## RbFe2As2 [I4/mmm], (101) surface, 3.6 Å film
PBEsol results
D(E) averaged from about 0.2 eV below to about 0.2 eV above EF: 0.653 states/eV per atom
spin polarisation of the electronic states near the Fermi level: -73.80 %
highest spin moment of any atom: 2.068 μB

## sphalerite-type CdSe, (110) surface, 10.8 Å slab
PBEsol results
ionization potential: 5.7 eV
observed: CdSe (wurtzite, P63mc): ionisation energy 6.62 eV ((110) face, photothreshold)

## MoWS3Se [R3m, #160], neutral vacancy on the Se sublattice, supercell size: 24 atoms
GFN1-xTB (tight binding) results
remark: doubtful: it relaxed to a cell whose proportions differ from the given one's by over 8%
computed highest occupied to lowest unoccupied eigenvalue gap: 0.189 eV

## intermetallic TiAl [P-6m2, #187]
PBEsol results
lattice constant a: 2.846 Å
lattice constant c: 4.623 Å

## sodium lanthanum hafnium oxide NaLaHf2O6 [Imm2, #44]
PBEsol results
volume per atom: 13 Å³ per atom

## 3C-SiC [F-43m, #216], (110) surface, 9.2 Å layer with hydrogen surface passivation
PBEsol results
ionization potential: 5.1 eV

## intermetallic LuY [R-3m, #166], (10-10) surface, 7.0 Å slab
PBEsol results
mean nearest-neighbour distance: 3.277 Å
extent of the slab's atomic coordinates along the surface normal: 5.571 Å
minimum atomic pair distance r_min: 3.198 Å

## B6P5N [P31m]
MACE-MPA-0 (machine-learned potential) results
ΔEf: -0.3 eV atom⁻¹

## intermetallic NbWMo [P3m1, #156], (11-20) surface, 11.2 Å slab
PBE results
vacuum work function: 4.5 eV

## alpha-quartz GeO2 [P3121, #152], (0001) surface, 9.6 Å slab
PBE results
mean nearest-neighbour distance: 1.770 Å
extent of the slab's atomic coordinates along the surface normal: 7.191 Å
minimum atomic pair distance r_min: 1.763 Å

## Pt3Ge [C2/m]
PBEsol results
volume per atom: 15 Å³ per atom

## intermetallic LiAl [R-3m, #166], neutral vacancy on the Li sublattice, 32-atom simulation cell, +2% equibiaxial strain parallel to (111)
PBE results
D(E) averaged from about 0.4 eV below to about 0.4 eV above EF: 0.147 states/eV per atom